{"compound": "PbSnSTe", "space_group": "P21/m", "system": "(010) surface, 8.6 Å film", "method": "HSE", "electron affinity (EA) [eV]": 3.4}
{"compound": "monoclinic BiSTe", "space_group": "C2/m", "system": "(010) surface, thickness t = 4.3 Å", "method": "r²SCAN", "electron affinity (EA) [eV]": 4.1}
{"compound": "S2Se4Zr3", "system": "atomically thin sheet", "method": "GGA-PBEsol", "electron affinity (EA) [eV]": 5.2}
{"compound": "InGa3N2Sb2", "space_group": "Cm", "system": "(010) surface, 9.5 Å film", "method": "HSE", "electron affinity (EA) [eV]": 4.0}
{"compound": "trigonal Ag2InO4Sc", "space_group": "P-3m1", "system": "(10-10) surface, thickness t = 11.2 Å", "method": "HSE12s", "electron affinity (EA) [eV]": 4.0}
{"compound": "trigonal Bi2Pb2S5", "space_group": "P-3m1", "system": "atomically thin sheet, 2-layer stack", "method": "LAK", "electron affinity (EA) [eV]": 4.9}
{"compound": "monoclinic Ge2S2Se8Sn3", "space_group": "Cm", "system": "atomically thin sheet, 2-layer stack", "method": "LDA", "remark": "doubtful", "electron affinity (EA) [eV]": 5.8}
{"compound": "AsRhTe", "system": "slab cut parallel to the (001) plane, ~12 Å thick, outermost As replaced by Sb", "method": "WC", "electron affinity (EA) [eV]": 4.7}
{"compound": "HgGeS", "system": "(11-20) film, about 9 Å thick, with Si for the outermost Ge", "method": "GGA-PBEsol", "electron affinity (EA) [eV]": 4.7}
{"compound": "tetragonal MgSiTe4Tl2", "space_group": "I-42m", "system": "(100) surface, thickness t = 4.2 Å", "method": "GGA-PBEsol", "electron affinity (EA) [eV]": 4.2}
{"compound": "SiTe2", "system": "atomically thin sheet", "method": "GGA-PBEsol", "remark": "doubtful: it relaxed to a cell whose proportions differ from the given one's by over 8%", "electron affinity (EA) [eV]": 3.9}
{"compound": "monoclinic Bi2F8Zn", "space_group": "C2/m", "system": "(010) surface, thickness t = 7.3 Å", "method": "HSE", "electron affinity (EA) [eV]": 2.7}
{"compound": "cubic AuPSr", "space_group": "P213", "system": "(110) surface, thickness t = 9.3 Å", "method": "HSEsol", "electron affinity (EA) [eV]": 1.7}
{"compound": "monoclinic Ga2O7Si2", "space_group": "P21/c", "system": "(010) surface, thickness t = 9.4 Å", "method": "GGA-PBEsol", "electron affinity (EA) [eV]": 5.2}
{"compound": "rhombohedral In2S2Se", "space_group": "R-3m", "system": "atomically thin sheet, 1 layer thick", "method": "rVV10", "electron affinity (EA) [eV]": 6.0}
{"compound": "tetragonal CdPb4S5", "space_group": "I4/m", "system": "(100) surface, thickness t = 9.2 Å", "method": "LDA", "electron affinity (EA) [eV]": 3.8}
{"compound": "Ba5P4", "space_group": "Cmce", "system": "(001) surface, 4.2 Å film", "method": "HSE12s", "electron affinity (EA) [eV]": 1.4}
{"compound": "rhombohedral F6GeSr", "space_group": "R-3m", "system": "(11-20) surface, thickness t = 7.1 Å", "method": "BEEF-vdW", "electron affinity (EA) [eV]": 3.7}
{"compound": "monoclinic Mn2O8Sn3", "space_group": "C2/m", "system": "(100) surface, thickness t = 10.0 Å", "method": "r²SCAN", "electron affinity (EA) [eV]": 3.8}
{"compound": "trigonal Ag2SeSrTe", "space_group": "P3m1", "system": "(11-20) surface, thickness t = 9.0 Å", "method": "GGA-PBEsol", "electron affinity (EA) [eV]": 3.4}
{"compound": "Se6Sn2Te", "system": "neutral antisite Sn on the Se sublattice (next to 1 Sn and 2 Te) in a sheet, 27-site supercell", "method": "GGA-PBEsol", "remark": "doubtful", "electron affinity (EA) [eV]": 4.8}
{"compound": "monoclinic Cd3SeTe2", "space_group": "Cc", "system": "(010) surface, thickness t = 13.5 Å", "method": "r²SCAN", "electron affinity (EA) [eV]": 4.1}
{"compound": "hexagonal AsCaCu", "space_group": "P-62m", "system": "(10-10) surface, thickness t = 11.7 Å", "method": "r²SCAN", "electron affinity (EA) [eV]": 2.3}
{"compound": "AgCl6Tl2V", "system": "slab cut parallel to the (10-10) plane, with a thickness of about 12 Å, orientation given in the ordered crystal's own axes", "method": "r²SCAN", "electron affinity (EA) [eV]": 5.0}